According to DFT-r2SCAN, an interstitial carbon atom (C$_\text{i}$) in α-quartz SiO$_2$ (charge 0, C1 symmetry, local vibrational mode: the 2nd highest of 2, an asymmetric Si-C-Si stretch, in a phonon gap) has a KE(defect C)/KE(mode) of 0.69, a kinetic energy fraction of the mode localized on the larger contributor of the 2 Si neighbors at 1.87 Å from the defect C of 0.08, a kinetic energy fraction of the mode localized on the smaller contributor of the 2 Si neighbors at 1.87 Å from the defect C of 0.08 and an inclination to the c axis of the motion of the carbon atom in the defect of 52 °.
According to DFT-r2SCAN, C on Al's site in alpha-Al2O3 (R-3c) (charge 0, C3 symmetry, local vibrational mode: the only one, 2-fold degenerate) has a KE(defect C)/KE(mode) of 0.70, a highest single-atom kinetic energy fraction of the mode among 3 O neighbors at 1.41 Å from the defect C atom of 0.07, a KE(O)/KE(mode) for O at 1.41 Å from defect C (2nd highest ratio of 3 such atoms) of 0.07 and a fraction of the mode's kinetic energy on an O atom 1.41 Å from the defect's C (3rd largest fraction among 3 such atoms) of 0.07.
According to DFT-r2SCAN, a fluorine–boron defect pair (F$_\text{i}$–B$_\text{Si}$) in diamond cubic Si (Fd-3m) (charge 0, C1 but nearly Cs symmetry, local vibrational mode: the 4th highest of 4, shared by the defect's B and F) has a KE(defect F)/KE(mode) of 0.60, a KE(defect B)/KE(mode) of 0.17, a fraction of the mode's kinetic energy on a Si atom 1.74 Å from the defect's F atom of 0.10, a fraction of the mode's kinetic energy on a Si atom 2.08 Å from the defect's B atom of 0.04, a fraction of the mode's kinetic energy on a Si atom 1.77 Å from the defect's F atom of 0.03 and an angle of the mode eigenvector to a ⟨111⟩ axis at the defect's fluorine atom of 0 °.
According to DFT-r2SCAN, a hydrogen–zinc defect pair (H$_\text{i}$–Zn$_\text{Ga}$) in monoclinic InGaZnO$_4$ (P2/m) (Ga and Zn ordered in rows, charge 0, Cs symmetry, local vibrational mode: the 3rd highest of 3, a bend or wag of H across its bond to O) has a KE(defect H)/KE(mode) of 0.91 and a modal KE fraction (O neighbour, 0.97 Å from defect H) of 0.04.
At the DFT-r2SCAN level, a hydrogen–vacancy defect pair (H$_\text{i}$–V$_\text{O}$) in orthorhombic HfO$_2$ (Pca2$_1$) (charge +1, at a 3-fold site of O, C1 symmetry, local vibrational mode: the 3rd highest of 3) (remark: the H fills the vacancy; may lie within the host's longitudinal optical band) shows a KE(defect H)/KE(mode) of 0.86.
According to DFT-r2SCAN, a titanium–fluorine defect pair (Ti$_\text{Hf}$–F$_\text{O}$) in hafnon (HfSiO$_4$) (charge +1, Cs symmetry, local vibrational mode: the only one, mainly a stretch of Si-F, in a phonon gap) has a KE(defect F)/KE(mode) of 0.53, a fraction of the mode's kinetic energy on a Si atom 1.65 Å from the defect's F atom of 0.35 and an inclination to the c axis of the motion of the fluorine atom in the defect of 62 °.
According to DFT-r2SCAN, a germanium–carbon defect pair (Ge$_\text{Si}$–C$_\text{Si}$) in β-Si$_3$N$_4$ (charge -2, C1 symmetry, local vibrational mode: the highest of 2 found about its light atoms, in a phonon gap) (remark: further local modes may be missing; may lie within the host's longitudinal optical band) has a modal KE fraction (N neighbour, 1.47 Å from defect C) of 0.06 and an inclination to the c axis of the motion of the carbon atom in the defect of 25 °.
At the DFT-r2SCAN level, a hydrogen–carbon defect pair (H$_\text{i}$–C$_\text{O}$) in monoclinic ZrO$_2$ (charge +1, at a 3-fold site of O, C1 symmetry, local vibrational mode: the highest of 3, mainly a stretch of C-H) shows a KE(defect H)/KE(mode) of 0.93 and a KE(defect C)/KE(mode) of 0.07.
At the DFT-r2SCAN level, an interstitial hydrogen atom (H$_\text{i}$) in diamond-cubic Ge (Fd-3m) (at the measured lattice, charge -1, C3v symmetry, local vibrational mode: the highest of 2, mainly a stretch of Ge-H) (remark: the cell may be too small) shows a KE(defect H)/KE(mode) of 0.99 and an angle of the mode eigenvector to a ⟨111⟩ axis at the defect's hydrogen atom of 0 °.
According to DFT-r2SCAN, an oxygen–silicon defect pair (O$_\text{i}$–Si$_\text{C}$) in 4H-SiC (4H polytype, charge +2, C1 symmetry, local vibrational mode: the 2nd highest of 5, mostly of atoms other than the defect's O and Si, in a phonon gap) has a fraction of the mode's kinetic energy on a C atom 2.04 Å from the defect's Si atom of 0.44, a fraction of the mode's kinetic energy on a C atom 2.32 Å from the defect's Si atom of 0.05, a fraction of the mode's kinetic energy on a Si atom 1.72 Å from the defect's O atom of 0.05, a KE(defect Si)/KE(mode) of 0.05, a KE(defect O)/KE(mode) of 0.03 and a fraction of the mode's kinetic energy on one Si atom 2.10 Å from the defect Si atom of 0.03.
At the DFT-r2SCAN level, O on N's site next to interstitial H in wurtzite GaN (P63mc) (charge 0, Cs symmetry, local vibrational mode: the highest of 4) shows a KE(defect H)/KE(mode) of 0.98 and an inclination to the c axis of the motion of the hydrogen atom in the defect of 90 °.
According to DFT-r2SCAN, a hydrogen–silicon defect pair (H$_\text{i}$–Si$_\text{C}$) in diamond (C) (charge -1, C3v symmetry, local vibrational mode: the highest of 2, mainly a stretch of Si-H) has a KE(defect H)/KE(mode) of 0.97 and an angle of the mode eigenvector to a ⟨111⟩ axis at the defect's hydrogen atom of 1 °.